According to PBEsol, the (001) face of CoCr₂Te₄ in C2/m (t_film = 11.6 Å) has a mean density of states in a window of roughly ±0.2 eV centred on EF of 0.660 states/eV per atom, a spin polarisation of the electronic states near the Fermi level of 37.53 % and a maximum local spin moment of 3.232 Bohr magnetons. According to LDA, a (110) film of TiTaMn (about 11 Å thick, with Hf for the outermost Mn) has a mean density of states in a window of roughly ±0.2 eV centred on EF of 1.009 states/eV per atom.